Formula  System  Theory  Remark  Result
otherwise hydrogen-terminated Ge(110) surface  band of the bend of GeH bonded to three Ge (mixed with the Ge-B stretch of BH2 bonded to Ge; 7 modes per cell) at the reacting site after the step BH3(g) → BH2* + H* (at two bonded surface atoms (bare Ge and bare Ge)), in-plane cell area of 1.4 nm²  r²SCAN+rVV10  the product may have lower forms  minimum harmonic wavenumber among the band's modes 560 cm⁻¹; highest harmonic frequency in the band 589 cm⁻¹
clean Rh(111)  band of the symmetric Rh-C stretch of CH bonded to two C and Rh (mixed with the skeletal bend at CH bonded to two C and Rh; 2 modes per cell) at the reacting site before the step C5H5* + H* → CpH (earlier: CpH dissociates at a bond to H), in-plane cell area of 1.0 nm²  r²SCAN+rVV10  such values missed their lab check in r2SCAN+rVV10  minimum harmonic wavenumber among the band's modes 355 cm⁻¹; highest harmonic frequency in the band 375 cm⁻¹
NH2/H-terminated AlN(10-10) (one NH2 on each surface Al, one H on each surface N)  band of the Al-N stretch of NH2 bonded to Al (mixed with the rock of NH2 bonded to Al; motion of the slab's own bonds; 5 modes per cell) at the reacting site after the step N-H* + MoO2Cl2 → N-MoO2Cl* + HCl, in-plane cell area of 0.9 nm²  r²SCAN+rVV10  the product may have lower forms  minimum harmonic wavenumber among the band's modes 724 cm⁻¹; highest harmonic frequency in the band 763 cm⁻¹; harmonic vibrational wavenumber for light polarised along the surface normal 756 cm⁻¹; harmonic wavenumber for an electric field parallel to the surface 744 cm⁻¹
α-cristobalite SiO2(101) with 4.9 single silanols per nm²  band of the Si-O stretch of OH bonded to Si (mixed with the bend of OH bonded to Si; motion of the slab's own bonds; 8 modes per cell) at the reacting site after the step O-SiMe3* + AlCl3 → O-AlCl2* + SiMe3Cl (earlier: SiMe3(NMe2) binds at O-H and loses NMe2 as HNMe2), 1.6 nm² cell  r²SCAN+rVV10  such values missed their lab check in r2SCAN+rVV10; the product may have lower forms  minimum harmonic wavenumber among the band's modes 897 cm⁻¹; highest harmonic frequency in the band 988 cm⁻¹
amorphous InGaZnO4 with 6.9 OH per nm²  band of the rock of CH3 bonded to Al (the higher in wavenumber of 2 such; 2 modes per cell) at the reacting site after the step O-H* + AlMe3 → O-AlMe2* + CH4, 1.2 nm² cell  r²SCAN+rVV10  such values missed their lab check in r2SCAN+rVV10; one small patch, and a learned potential made the glass; the product may have lower forms  minimum harmonic wavenumber among the band's modes 697 cm⁻¹; highest harmonic frequency in the band 708 cm⁻¹; harmonic vibrational wavenumber for light polarised along the surface normal 708 cm⁻¹; harmonic wavenumber for an electric field parallel to the surface 701 cm⁻¹
otherwise hydrogen-terminated Si(111) surface  band of the rock of SiH3 bonded to Si (mixed with the motion of the slab's own bonds; 4 modes per cell) at the reacting site after the step Si2H6(g) → SiH3* + SiH3* (at two neighbouring top atoms (bare Si and bare Si)), in-plane cell area of 1.2 nm²  r²SCAN+rVV10  the product may have lower forms  minimum harmonic wavenumber among the band's modes 512 cm⁻¹; highest harmonic frequency in the band 524 cm⁻¹
(0001) face of beta-Si3N4 carrying 6.0 NH2 sites and 6.0 NH sites per nm²  band of the rock of CH3 bonded to N (the highest in wavenumber of 3 such; 2 modes per cell) at the reacting site after the step N-H* + HfCp(NMe2)3 → N-Hf(C5H5)(NMe2)2* + HNMe2, in-plane cell area of 1.5 nm²  r²SCAN+rVV10  such values missed their lab check in r2SCAN+rVV10; the product may have lower forms  minimum harmonic wavenumber among the band's modes 1262 cm⁻¹; highest harmonic frequency in the band 1267 cm⁻¹
clean Ir(111)  band of the bend of OH bonded to two Ir (2 modes per cell) at the reacting site after the step H2O → OH* + H* (H2O dissociates at a bond to H), in-plane cell area of 1.0 nm²  r²SCAN+rVV10  such values missed their lab check in r2SCAN+rVV10; the product may have lower forms  minimum harmonic wavenumber among the band's modes 763 cm⁻¹; highest harmonic frequency in the band 793 cm⁻¹
(-111)-oriented monoclinic HfO2 with a bare surface  band of the umbrella of CH3 bonded to Si (2 modes per cell) at the reacting site after the step SiMe2(NMe2)2 → SiMe2(NMe2)* + NMe2*, in-plane cell area of 1.3 nm²  r²SCAN+rVV10  such values missed their lab check in r2SCAN+rVV10; the product may have lower forms  minimum harmonic wavenumber among the band's modes 1268 cm⁻¹; highest harmonic frequency in the band 1281 cm⁻¹
(2×1)-reconstructed Si0.5Ge0.5(100) surface with each dimer atom capped by a single H  band of the skeletal bend at N bonded to two C and Hf (mixed with the skeletal bend at Hf bonded to three N and Si; 3 modes per cell) at the reacting site after the step Si-H* + Hf(NEtMe)4 → Si-Hf(NEtMe)3* + HNEtMe, in-plane cell area of 1.2 nm²  r²SCAN+rVV10  one random arrangement of the alloy; the product may have lower forms  minimum harmonic wavenumber among the band's modes 402 cm⁻¹; highest harmonic frequency in the band 430 cm⁻¹
hexagonal La2O3(0001) hydroxylated to 10.0 OH groups per nm²  band of the umbrella of CH3 bonded to Si (3 modes per cell) at the reacting site after the step O-H* + SiMe3(NMe2) → O-SiMe3* + HNMe2, in-plane cell area of 1.2 nm²  r²SCAN+rVV10  such values missed their lab check in r2SCAN+rVV10; one of several forms of this termination; the product may have lower forms  minimum harmonic wavenumber among the band's modes 1253 cm⁻¹; highest harmonic frequency in the band 1264 cm⁻¹; harmonic vibrational wavenumber for light polarised along the surface normal 1263 cm⁻¹; harmonic wavenumber for an electric field parallel to the surface 1254 cm⁻¹
clean Al(111)  band of the C-O stretch of CO bonded to Mo (the lower in wavenumber of 2 such; 4 modes per cell) at the reacting site after the step Mo(CO)6 → Mo(CO)5* + CO*, in-plane cell area of 1.1 nm²  r²SCAN+rVV10  such values missed their lab check in r2SCAN+rVV10; the product may have lower forms  minimum harmonic wavenumber among the band's modes 1985 cm⁻¹; highest harmonic frequency in the band 2035 cm⁻¹
hydroxyl-covered (0001) face of alpha-Al2O3 with 15.3 bridged OH groups/nm²  band of the antisymmetric C-H stretch of CH3 bonded to N (the higher in wavenumber of 2 such; 2 modes per cell) at the reacting site before the step O-H* + O-SiMe2(NMe2)* → (O)2SiMe2* + HNMe2 (earlier: SiMe2(NMe2)2 binds at O-H and loses NMe2 as HNMe2), in-plane cell area of 1.4 nm²  r²SCAN+rVV10  such values missed their lab check in r2SCAN+rVV10  minimum harmonic wavenumber among the band's modes 3093 cm⁻¹; highest harmonic frequency in the band 3111 cm⁻¹
bare (110) surface of InP  band of the umbrella of CH3 bonded to Si (3 modes per cell) at the reacting site after the step SiMe3(NMe2) → SiMe3* + NMe2*, in-plane cell area of 1.5 nm²  r²SCAN+rVV10  the product may have lower forms  minimum harmonic wavenumber among the band's modes 1232 cm⁻¹; highest harmonic frequency in the band 1260 cm⁻¹; harmonic vibrational wavenumber for light polarised along the surface normal 1250 cm⁻¹; harmonic wavenumber for an electric field parallel to the surface 1236 cm⁻¹
NH2/H-terminated GaN(10-10) (one NH2 on each surface Ga, one H on each surface N)  band of the umbrella of CH3 bonded to Si (3 modes per cell) at the reacting site after the step N-H* + SiMe3(NMe2) → N-SiMe3* + HNMe2, in-plane cell area of 1.0 nm²  r²SCAN+rVV10  the product may have lower forms  minimum harmonic wavenumber among the band's modes 1259 cm⁻¹; highest harmonic frequency in the band 1271 cm⁻¹
clean Ru(0001)  band of the in-plane vibration of H bonded to three Ru (the lower in wavenumber of 2 such; 3 modes per cell) at the reacting site after the step SiH3* → SiH2* + H* (earlier: SiH4 dissociates at its bond to H), in-plane cell area of 1.0 nm²  r²SCAN+rVV10  such values missed their lab check in r2SCAN+rVV10; other bonds also changed, which the equation doesn't show; the product may have lower forms  minimum harmonic wavenumber among the band's modes 690 cm⁻¹; highest harmonic frequency in the band 695 cm⁻¹
hydroxylated MgO(111), with 13.1 bridging OH per nm²  band of the C-H stretch of CH3 bonded to N (the highest in wavenumber of 3 such; 3 modes per cell) at the reacting site after the step O-H* + Hf(NMe2)4 → O-Hf(NMe2)3* + HNMe2, in-plane cell area of 0.9 nm²  r²SCAN+rVV10  such values missed their lab check in r2SCAN+rVV10; the product may have lower forms  minimum harmonic wavenumber among the band's modes 3067 cm⁻¹; highest harmonic frequency in the band 3080 cm⁻¹